## SrTiIr [P4/nmm], V substituting for Ti, 1 in 8
r2SCAN results
electronic DOS in a window of about ±0.4 eV centered on the Fermi energy: 0.882 states/eV per atom